Computed values

Compound & Symmetry & Method & Volume [Å³/atom] \\
\hline
RuPtP & F-43m, no. 216 & SevenNet-l3i5 (machine-learned potential) & 15.1 \\